According to r2SCAN+rVV10, P8Sr5 (C2/m) has a total magnetic moment per atom of 0.00 Bohr magnetons per atom.
At the HSE06 level, Mg2Sn2As3P (C2) shows a total magnetic moment per atom of 0.00 Bohr magnetons per atom.
According to r2SCAN+rVV10, AgGaTe3Zn (C2221) has a total magnetic moment per atom of 0.00 Bohr magnetons per atom.
At the r²SCAN level, AuHf3Re2 (P4/mmm) shows a total magnetic moment per atom of 0.00 Bohr magnetons per atom.